Calculations on C_P in AgIn2PSe2 [I-4m2] (in the growth regime where the defect forms most readily) with r²SCAN+rVV10 with HSE06 band edges yield an E_f(q = 0, EF = E_VBM) of 3.25 eV and an E_f(q = -1, EF = E_VBM) of 3.31 eV. Calculations on 9R-barium manganite with r²SCAN+U yield a minimum Mn–O interatomic distance of 1.89 Å and a minimum Ba–O interatomic distance of 2.84 Å. With r2SCAN meta-GGA, we obtain for the (100) surface of CaBiO2F [P21/m] (ending in F over CaBi, from the bulk band edges) an ionization potential of 5.9 eV. With r²SCAN with HSE06 band edges, we obtain for interstitial Zn in zinc-blende ZnSe [F-43m] (in the growth that favours it most) (remark: further charges may be stable) an E_f(q = +2, EF = E_VBM) of -0.74 eV, an E_f(q = +1, EF = E_VBM) of 1.22 eV and an E_f(q = 0, EF = E_VBM) of 3.10 eV. Calculations on cobalt selenide (Co2Se) [Cmcm] with r²SCAN+rVV10 yield an atomic volume of 16 Å³ per atom. With HSE06 hybrid DFT, we obtain for H_i in calcium zirconium oxide (Ca2Zr3O8) [C2/m] a (+1/−1) thermodynamic transition level above the valence band edge of 4.40 eV and a (+1/−1) thermodynamic transition level below the conduction band edge of 0.99 eV. Calculations on N_S in SSc2Se2 [C2/m] (in the growth regime where the defect forms most readily) with r²SCAN with HSE06 band edges yield a defect formation energy E^f for a mid-gap Fermi level of 1.29 eV. Calculations on O_Cl in Cl9Cs5Nb2S4 [Immm] (Wyckoff 8l, x/a = 0, y/b = 0.25, z/c = 0.13) with r²SCAN+rVV10 with HSE06 band edges yield a ZPL of the conduction-band-to-defect transition (initial charge state 0) of 1.57 eV, an E_rel (e⁻ capture at q = 0) of 0.61 eV, an average vibrational quantum for electron capture by a centre of charge 0 of 30 meV, a lower bound on the electron–phonon coupling strength (Huang–Rhys S) for electron capture at defect charge 0 of 20.0, a classical activation energy for non-radiative electron capture by a centre of charge 0 of 0.38 eV and a PL peak position for radiative electron capture by the 0 charge state of 0.96 eV. With r²SCAN+rVV10 with HSE06 band edges, we obtain for Sr_Ag in AgInSSe [Cc] a (+1/0) thermodynamic transition level above the valence band edge of 1.21 eV and a (+1/0) thermodynamic transition level below the conduction band edge of 0.01 eV. Calculations on Ga on Si's site in MgSi2B12 [Pnma] (site 4c at 0.08 0.25 0.87, in the growth that favours it most) with r²SCAN with HSE06 band edges yield a defect formation energy E^f for a mid-gap Fermi level of 1.34 eV. With r²SCAN+rVV10 with HSE06 band edges, we obtain for V_Se in CdInPSe [R3m] (in the growth regime where the defect forms most readily) an E_f(q = +2, EF = E_VBM) of 0.15 eV, an E_f(q = +1, EF = E_VBM) of 1.12 eV, an E_f(q = 0, EF = E_VBM) of 1.38 eV, an E_f(q = -1, EF = E_VBM) of 3.08 eV and an E_f(q = -2, EF = E_VBM) of 4.87 eV. Calculations on a (101) slab of cesium potassium titanium fluoride (Cs2KTiF6) [Immm] (half a plane of K termination above Cs) with r²SCAN+U (remark: The ionisation energy lies outside the usual range, so it may be wrong) yield a surface energy per unit area of 0.4 J/m2.